DFT results

Calculations on a Ga atom (bonded to 5 O; to 6 O without the defect; 2.54 Å from the defect) at an O vacancy (charge 0; the missing O was bonded to 1 In, 2 Ga and 1 Zn; nearest metals In at 1.6 Å, Zn at 2.0 Å, Ga at 2.3 Å, Ga at 2.5 Å and Ga at 2.8 Å) in am-InGaZnO4 with HSE06 on r2SCAN geometries (remark: such values missed their lab check; a learned potential made the glass) yield a nuclear quadrupole coupling constant C_Q of ⁷¹Ga of -18.0 MHz.